Calculations on MoTa2O8 (Cm) with r2SCAN yield a formation energy of -2.69 eV/atom. With r2SCAN, we obtain for Ti4N5 (C2/m) a formation energy of -1.74 eV/atom. Calculations on CrAuF5 (C2/c) with r2SCAN+U yield a formation energy of -2.13 eV/atom. Calculations on RhMnO4 (P-421m) with r2SCAN+U yield a formation energy of -1.43 eV/atom. Calculations on K2ZrF6 (potassium hexafluorozirconate) (P-3m1) with PBE yield a formation energy of -3.40 eV/atom. With r2SCAN, we obtain for Pb2O(TeO3) (C2/m) a formation energy of -1.18 eV/atom. Calculations on Tc2MnCaO6 (R3) with r2SCAN yield a formation energy of -2.07 eV/atom. Calculations on CdCa3S4 (Pmmm) with r2SCAN+rVV10 yield a formation energy of -2.03 eV/atom.